{"compound": "TiCl2", "space_group": "C2/m", "system": "sheet, 2 layers", "method": "rev-vdW-DF2", "cleavage energy [J/m2]": 0.25}
{"compound": "PbHg4Se5", "space_group": "Imm2", "method": "r²SCAN", "volume [Å³/atom]": 31.3}
{"compound": "BaAuSn3", "space_group": "I4mm", "system": "(100) surface, 10.0 Å film", "method": "r2SCAN+SOC", "work function [eV]": 3.75}
{"compound": "Al₄Ga₄P₇As", "space_group": "Cm", "system": "P-site C (site 6 of 7), 1 in 21", "method": "PET-OMAD-S (machine-learned potential)", "substitution energy [eV]": 2.03}